Simulation summary

- orthorhombic SrCuScTeS2 in Cmcm: r²SCAN mean net atomic charge of Sr from Bader analysis 1.52 e, mean net atomic charge of Cu from Bader analysis 0.26 e, mean net atomic charge of Sc from Bader analysis 1.82 e, mean net atomic charge of Te from Bader analysis -1.03 e, mean net atomic charge of S from Bader analysis -1.28 e
- Rb5GdO4 in Pmmn: r2SCAN+rVV10 mean net atomic charge of Rb from Bader analysis 0.79 e, mean net atomic charge of Gd from Bader analysis 1.91 e, mean net atomic charge of O from Bader analysis -1.46 e
- rhombohedral Sr8PdN4 in R-3m: r2SCAN+rVV10 mean net atomic charge of Sr from Bader analysis 1.24 e, mean net atomic charge of Pd from Bader analysis -2.01 e, mean net atomic charge of N from Bader analysis -1.98 e
- Mohr's salt ((NH4)2Fe(SO4)2·6H2O): r2SCAN+U+rVV10 mean net atomic charge of N from Bader analysis -1.19 e, mean net atomic charge of H from Bader analysis 0.59 e, mean net atomic charge of Fe from Bader analysis 1.54 e, mean net atomic charge of S from Bader analysis 4.06 e, mean net atomic charge of O from Bader analysis -1.36 e
- monoclinic NaMn3Br8 in C2/m: r2SCAN+U+rVV10 mean net atomic charge of Na from Bader analysis 0.86 e, mean net atomic charge of Mn from Bader analysis 1.38 e, mean net atomic charge of Br from Bader analysis -0.62 e
- monoclinic Ca2ScTcO6 in P2_1/c: r²SCAN mean net atomic charge of Ca from Bader analysis 1.60 e, mean net atomic charge of Sc from Bader analysis 2.08 e, mean net atomic charge of Tc from Bader analysis 2.34 e, mean net atomic charge of O from Bader analysis -1.27 e
- BiAuO3 in Pnma: r2SCAN+rVV10 mean net atomic charge of Bi from Bader analysis 1.94 e, mean net atomic charge of Au from Bader analysis 1.13 e, mean net atomic charge of O from Bader analysis -1.03 e
- Ca5BC4Cl3 in Cmcm: r²SCAN mean net atomic charge of Ca from Bader analysis 1.51 e, mean net atomic charge of B from Bader analysis 1.63 e, mean net atomic charge of C from Bader analysis -1.65 e, mean net atomic charge of Cl from Bader analysis -0.85 e
- Ba3TeSe2 in P-3m1: r2SCAN+rVV10 mean net atomic charge of Ba from Bader analysis 1.43 e, mean net atomic charge of Te from Bader analysis -1.39 e, mean net atomic charge of Se from Bader analysis -1.45 e
- tetragonal Fe3Al in P4/mmm: r²SCAN mean net atomic charge of Fe from Bader analysis -0.45 e, mean net atomic charge of Al from Bader analysis 1.34 e
- monoclinic Ca2Ag3Au2 in C2/m: r²SCAN mean net atomic charge of Ca from Bader analysis 1.42 e, mean net atomic charge of Ag from Bader analysis -0.26 e, mean net atomic charge of Au from Bader analysis -1.03 e
- BaPd5Sn3 in Cmcm: r²SCAN mean net atomic charge of Ba from Bader analysis 1.32 e, mean net atomic charge of Pd from Bader analysis -0.53 e, mean net atomic charge of Sn from Bader analysis 0.44 e